A Cd_Zn center (site 1 of 2) in Zn2In2S5 [#160] (1 of 8 replaced) was studied in r2SCAN+D3(BJ), where its lattice constant a equals 3.884 Å, its lattice constant c equals 45.49 Å, its mean distance from the doped site to its 4 nearest neighbours equals 2.503 Å and its change in volume per atom equals 1.242 %.
A Se_P center in ordered Ba0.5Sr0.5PdP [#164] (1 of 8 replaced) was studied in DFT (LDA), where its density of states within about 0.4 eV of the Fermi level equals 0.562 states/eV per atom.
A neutral Mo vacancy in TaWMo2 [P4/mmm] (32-atom cell) was studied in DFT-HSE06, where its density of states within about 0.4 eV of the Fermi level equals 0.477 states/eV per atom.
Within DFT-r2SCAN, a TaV2Si6(001) slab [#21] (film thickness 12.8 Å) is found to have a computed band gap of 0.00 eV.
A 2D slab of TaMnTe2 was studied in DFT-r2SCAN, where its density of states within about 0.4 eV of the Fermi level equals 0.590 states/eV per atom, its spin polarisation near the Fermi level equals -1.97 % and its largest spin moment on one atom equals 2.056 μB.
Within DFT-r2SCAN, the (110) surface of YScRhPt [P4mm] (4.7 Å film) is found to have a surface energy of 1.25 J/m2.
Within DFT-r2SCAN, a SrAu2Zn2(100) slab [#139] (film thickness 4.2 Å) is found to have a density of states within about 0.2 eV of the Fermi level of 0.386 states/eV per atom.
Within TM, a (11-20) surface slab of La2PdCuO6 (around 8 Å in thickness) is found to have a work function of 5.49 eV.
Within mBEEF, an Au_Ni center (next to 4 Fe and 8 Ni) in FeCo2Ni2 [#107] (dopant: Au, 10%) is found to have a density of states within about 0.4 eV of the Fermi level of 0.799 states/eV per atom, a spin polarisation near the Fermi level of -64.27 %, a net spin moment of the cell of 38.39 μB and a largest spin moment on one atom of 2.890 μB.
Hf3VN4 [#221] was studied in DFT-r2SCAN (remark: not the ground state; doubtful: the cells may be in different spin or electronic states, so their differences needn't come from the stated change), where its energy of mixing from HfN and VN in the Fm-3m structure equals -70.07 meV/atom.
Within DFT-r2SCAN, a Ca5AuZn4(110) slab [#123] (film thickness 7.6 Å) is found to have a computed band gap of 0.00 eV.
Within DFT-PBEsol, a Hf_V center in paramontroseite VO2 [#62] (1 of 8 replaced) is found to have a density of states within about 0.4 eV of the Fermi level of 0.515 states/eV per atom, a spin polarisation near the Fermi level of 91.56 %, a net spin moment of the cell of 7 μB and a largest spin moment on one atom of 0.896 μB.